First-principles data

According to DFT-r2SCAN, a neutral O vacancy in clinopyroxene MgGeO3 (space group C2/c) (O-rich) has a defect formation energy of 3.73 eV. At the DFT-r2SCAN level, Sr7AgRu8F48 (space group P-1) (remark: the magnetic order is undecided) shows a net moment of 0.27 μB/atom. According to DFT-r2SCAN, Al<sub>6</sub>NbZr (space group P4/mmm) has a volume of 16.6 Å³/atom. At the DFT-r2SCAN level, Al<sub>3</sub>FeTa<sub>2</sub> (space group P6<sub>3</sub>/mmc) shows a spin polarisation of the current, negative for the minority spin of 0.00 %, a lowest plasma frequency of any direction of 2.57 eV, a highest plasma frequency of any direction of 2.66 eV, a resistivity times mean free path of 25.7 10⁻¹⁶ Ω m², a resistivity times mean free path, along the best axis of 24.8 10⁻¹⁶ Ω m² and a resistivity times mean free path, along the worst axis of 26.1 10⁻¹⁶ Ω m². At the r2SCAN+D4 level, the (10-13) As<sub>4</sub>GeTe<sub>7</sub> surface (space group P-3m1) shows a surface energy of 0.32 J/m2. According to r2SCAN+U ΔSCF, scaled to measurement, La<sub>2</sub>O<sub>9</sub>Si<sub>3</sub> (space group P6<sub>3</sub>/m) has an estimated energy of Ce³⁺'s lowest 4f-5d absorption of 3.28 eV. At the DFT-HSE06 level, MgSb<sub>2</sub>Sn (space group I-42d) shows an energy of the cheapest swap of two unlike atoms of 0.70 eV. According to G0W0@r2SCAN, Cd<sub>2</sub>HgSSe<sub>2</sub> (space group Imm2) has a calculated band gap by G0W0 of 1.16 eV. At the r2SCAN+U level, Mo<sub>31</sub>O<sub>48</sub>P (space group R3) shows a net moment of 0.04 μB/atom. According to DFT-r2SCAN, the (100) Ge<sub>2</sub>HfNi<sub>3</sub> surface (space group C2/m) has a surface energy of 1.71 J/m2. At the DFT-r2SCAN level, a neutral O vacancy in Bi3TaO7 (space group P-1) shows a change of the net moment by a vacancy of 0.00 μB. According to r2SCAN+rVV10, defect chalcopyrite Ga<sub>2</sub>Te<sub>4</sub>Zn has a density of 5.62 g/cm³, an energy above competing phases of -17 meV/atom and a cohesive energy of 2.96 eV/atom. In the lab, it shows a density of 5.67 g/cm³ (defect chalcopyrite, structure assignment uncertain). According to DFT-HSE06, Ba7CaTa32O88 (space group P312) has a calculated band gap with spin-orbit coupling of 4.80 eV. At the DFT-r2SCAN level, Cu<sub>2</sub>RbSe<sub>4</sub>Ta (space group Ama2) shows a density of 5.46 g/cm³, an energy above competing phases of -10 meV/atom and a cohesive energy of 4.20 eV/atom. According to DFT-r2SCAN, Al<sub>18</sub>Co<sub>8</sub>Mn<sub>9</sub>Zn (space group C2/m) has a net moment of 0.66 μB/atom. At the DFT-r2SCAN level, the (105) Dy<sub>3</sub>S<sub>2</sub>Si surface (space group Immm) shows a work function of 2.92 eV. At the r2SCAN+rVV10 level, BeN<sub>4</sub>Si<sub>2</sub>Zn (space group Pc) shows a shear modulus of 151 GPa and a Young's modulus of 369 GPa. At the DFT-r2SCAN level, the (20-1) Ag<sub>2</sub>Al<sub>2</sub>S<sub>3</sub>Te surface (space group C2) shows a surface energy of 0.44 J/m2. At the DFT-r2SCAN level, the (010) AsCuTe surface (space group Pnma) shows a work function of 5.03 eV. At the DFT (LDA) level, the (0001) AlCZr<sub>2</sub> MAX phase surface (space group P6<sub>3</sub>/mmc) shows a surface energy of 1.88 J/m2. At the the study of a defect in HSE06 (on r2SCAN's structures) level, As incorporated on the Lu sublattice in BiLuO<sub>4</sub> (space group P2/c) shows a defect's donor level by HSE06, below the conduction-band bottom of 0.12 eV and a defect's deepest level by HSE06, from the nearer band edge of 0.12 eV. At the r2SCANh level, PbHg15Cd16O32 (space group C2/m) shows a net moment of 0.00 μB/atom. According to r2SCAN+rVV10, As<sub>4</sub>HgMgSn<sub>2</sub> (space group I-4) has an elongation of the equilibrium shape of 1.08, a flatness of the equilibrium shape of 1, a share of the equilibrium shape on its main form of face of 25 %, a mean surface energy of the equilibrium shape of 0.70 J/m², a formation energy of a 5 nm particle of -0.067 eV per atom and a sphericity of the equilibrium shape of 0.97. At the DFT-r2SCAN level, Cr<sub>3</sub>Pd<sub>13</sub> (space group Amm2) shows a net moment of 0.00 μB/atom. At the r2SCAN+rVV10 level, LiH<sub>9</sub>C<sub>5</sub>O<sub>2</sub> (space group P2<sub>1</sub>/c) shows a shear modulus of 6 GPa and a Young's modulus of 16 GPa. According to r2SCAN+rVV10, the (010) Cu<sub>2</sub>S<sub>3</sub>SiTeZn surface (space group P1) has a surface energy of 0.58 J/m2. At the DFT-r2SCAN level, Al<sub>3</sub>FeSi<sub>2</sub>Y<sub>3</sub> (space group P-62m) shows an energy of formation of -0.65 eV/atom. According to HSE06+D3, BeCdTe<sub>2</sub> (space group I-42d) has a volume of 26.6 Å³/atom. According to r2SCAN+rVV10, the (0001) Ag<sub>5</sub>Ga surface (space group P-62m) has a surface energy of 1.16 J/m2. At the the study of doping limits (r2SCAN, against HSE06's band edges) level, AgAsO<sub>2</sub> (space group C2) shows a n-type doping limit below the conduction-band bottom of 1.95 eV and a p-type doping limit above the valence-band top of 0.26 eV. According to a search for surface states (r2SCAN), O<sub>3</sub>SrTe (space group P2<sub>1</sub>/m) has a calculated semilocal surface band gap of 2.41 eV. According to DFT-r2SCAN, the (20-21) surface of KPt3Ga2 (space group P6/mmm) has a surface energy of 1.05 J/m2.